DFT results

We ran rev-vdW-DF2//r2SCAN+rVV10 on the reaction Br* + H* → HBr(g) (recombinative desorption) at facing atoms of two dimer rows (Ge-Br and Sn-H) on otherwise clean Ge(001)-2×1 (2.56 nm² cell) (remark: not checked against measurements) and found that its reaction energy ΔEr to the isolated products is 1.15 eV, its surface reaction energy excluding product desorption is 0.75 eV and its E_des of the gaseous product is 0.40 eV.

We ran r2SCAN+rVV10//rev-vdW-DF2 on the decomposition Al(CH₃)I* → AlI* + CH₃* on CuAl(001) in its η2 phase (Al/Cu-terminated, axes b < c < a) (remark: this method puts whole depositions too far uphill) and found that its reaction energy at infinite separation of the adsorbed species is 0.03 eV.